DFT results

Task: estimate the rev-vdW-DF2 result for W3MoSe4Te4 (#6) (+3% biaxial strain in the (001) plane).
Answer: density of states within about 0.4 eV of the Fermi level 0.347 states/eV per atom, energy relative to the unstrained cell 21.61 meV/atom and mean in-plane stress, positive in tension 4.528 GPa

Q: What does rev-vdW-DF2 give for Ta2VSnSe8 (#156) (-3% uniaxial strain along [11-20], other dimensions held)?
A: The density of states within about 0.4 eV of the Fermi level is 0.525 states/eV per atom, the spin polarisation near the Fermi level is 21.67 %, the largest spin moment on one atom is 1.147 μB, the energy relative to the unstrained cell is 8.115 meV/atom and the uniaxial stress, positive in tension is -3.674 GPa.

Q: What does HSE06 give for NiTi (P-3) (-0.5% uniaxial strain along [0001]) (remark: doubtful: the cell may not be fully relaxed)?
A: The density of states within about 0.4 eV of the Fermi level is 0.693 states/eV per atom, the energy relative to the unstrained cell is 0.155 meV/atom and the uniaxial stress, positive in tension is -0.492 GPa.

Q: What does rev-vdW-DF2 give for Pt3TiTeSe7 (#8) (+1.6% biaxial strain in the (001) plane, other dimensions held)?
A: The density of states within about 0.4 eV of the Fermi level is 0.306 states/eV per atom, the energy relative to the unstrained cell is 3.236 meV/atom and the mean in-plane stress, positive in tension is 1.492 GPa.

Task: estimate the LDA result for BaSr2RuSb2O6 (#156).
Answer: density of states within about 0.4 eV of the Fermi level 0.357 states/eV per atom

Task: estimate the r2SCAN result for Mn2Cu9Sb (#123) (on the lattice of Mn2Ni9Sb).
Answer: density of states within about 0.4 eV of the Fermi level 0.369 states/eV per atom, spin polarisation near the Fermi level -36.54 % and largest spin moment on one atom 3.821 μB

Task: estimate the rMS-RPBEl result for ScHf3C2Te2 (#164) (P-3m1 order with 0% unlike pairs).
Answer: density of states within about 0.4 eV of the Fermi level 0.277 states/eV per atom

Task: estimate the PBEsol result for V4MoSi3C8 (#156) (on the lattice of Ta4MoSi3C8).
Answer: density of states within about 0.4 eV of the Fermi level 0.603 states/eV per atom, largest spin moment on one atom 0.494 μB and spin polarisation near the Fermi level 3.39 %